DFT results

## silicon dangling bond back-bonded to three oxygen atoms near the interface of SiO2 with Si0.75Ge0.25(001) coherently strained to Si, 3.6 Å into the amorphous SiO2 from interface 2, total charge 0, reaction: Si• + NH3 → Si-NH2 + H
HISS + transition-state theory with a kT/h prefactor results
remark: one path at one site in one model; the bonds that change differ from those named; more than one step, with one saddle converged; the products have a lower arrangement; not checked against measurements
log10 k_−1 (k_−1 in s⁻¹, reverse step, ZPE-corrected) at 125 °C: 7.7
log10 k_−1 (k_−1 in s⁻¹, reverse step, ZPE-corrected) at 400 °C: 10.1

## the reaction O2* → 2 O* on Ir(111) precovered with 1.9 (Cp) per nm², 1.61 nm² cell
rev-vdW-DF2 results
remark: not checked against measurements; an adsorbed state may be short-lived; the layer has a lower arrangement that the search missed
reaction energy for separately adsorbed reactants and products: -2.28 eV

## reaction CuI* → Cu* + I* on Al/Cu-terminated η2-CuAl(001) (axes b < c < a)
harmonic transition-state theory on optB88-vdW//rev-vdW-DF2 results
remark: the same calculation in rev-vdW-DF2 missed its lab check on barriers; the saddle has no imaginary mode on a rigid slab
200 °C forward rate constant, log10(k/s⁻¹): 8.4
300 °C forward rate constant, log10(k/s⁻¹): 9.1
400 °C forward rate constant, log10(k/s⁻¹): 9.5
log₁₀(k_−1/s⁻¹), reverse step, per site with θ = 1 for each reacting adsorbate, T = 300 °C: 11.1
base-10 logarithm of the reactive sticking coefficient at 300 °C: 0.0

## NTi in Fm-3m, close-packed A-type ledge, whose riser is a square microfacet, on the (111) face (nitrogen termination), 1 ML high, unreconstructed
r2SCAN+rVV10 on rescaled PBEsol geometries results
remark: this method missed its lab check; run without spin, though a magnetic state lies lower; the unreconstructed terrace may be unstable against steps; a single point with large forces left, so relaxing it would change the energy
isolated-step energy per unit length (extrapolated from terrace widths of 4.3 to 12.0 Å): -242.6 meV/Å